Calculated properties

With r2SCAN ΔSCF on r2SCAN+rVV10 geometries, we obtain for a surface Pt atom (bonded to 9 Pt, and to Si of the adsorbate; 0.1 Å above the adsorbate-free surface's top heavy atom; one of 2 alike) beside the adsorbed product of the step SiH2Cl* → SiH2* + Cl* (earlier: SiH2Cl2 dissociates at its bond to Cl) on clean Pt(111) surface (coverage 0.94 per nm²) (remark: its lab check passed, but had no case like this; the program warned about the relaxation's electronic state; the product may have lower forms) a core-level Pt 4f7/2 binding energy (from the Fermi level, calibrated to one measured line) of 71.41 eV, a core-level Pt 4f7/2 binding-energy shift (relative to the substrate's own line) of 0.34 eV, an initial-state part of the Pt 4f7/2 shift (relative to the substrate's own line) of -0.10 eV and a final-state (screening) part of the Pt 4f7/2 shift (relative to the substrate's own line) of 0.44 eV.